Simulation summary

Task: estimate the r2SCAN meta-GGA result for TlNa$_3$K$_2$O$_4$ (space group No. 58).
Answer: formation energy from the elements -1.3 eV per atom

Task: estimate the r2SCAN meta-GGA result for AuLaSe$_2$ (space group No. 57).
Answer: formation energy from the elements -1.5 eV per atom

Q: What does r2SCAN meta-GGA give for Ca4SnTe5 (space group I4/m)?
A: The formation energy from the elements is -1.6 eV per atom.

Q: What does r2SCAN+rVV10 give for Au$_2$Cs$_5$Cl$_3$ (space group No. 10)?
A: The formation energy from the elements is -1.5 eV per atom.

Q: What does HSE06 hybrid DFT give for HgTaO3 (space group C2/m)?
A: The formation energy from the elements is -2.2 eV per atom.

Task: estimate the r2SCAN meta-GGA result for Be$_3$Y$_2$Si$_6$O$_{18}$ (space group No. 192).
Answer: formation energy from the elements -3.2 eV per atom

Task: estimate the r2SCAN+rVV10 result for RbK2InP2 (space group Ibam).
Answer: formation energy from the elements -0.5 eV per atom

Task: estimate the r2SCAN meta-GGA result for ramsdellite titania.
Answer: formation energy from the elements -3.3 eV per atom
In experiments on TiO2 (phase not stated), the formation enthalpy is -939.7 kJ/mol, or -3.246 eV/atom (298.15 K).

Q: What does optB86b-vdW give for SnBi$_2$Te$_4$ (space group No. 166)?
A: The formation energy from the elements is -0.3 eV per atom.
Measurements on it find a formation enthalpy of -170.5 kJ/mol (298 K, EMF).

Q: What does r2SCAN meta-GGA give for Cd$_2$Rh (space group No. 123)?
A: The formation energy from the elements is -0.2 eV per atom.

Q: What does r2SCAN meta-GGA give for WSc$_2$C$_2$N (space group No. 194)?
A: The formation energy from the elements is -1.0 eV per atom.

Q: What does r2SCAN meta-GGA give for MgNaSb (space group No. 129)?
A: The formation energy from the elements is -0.7 eV per atom.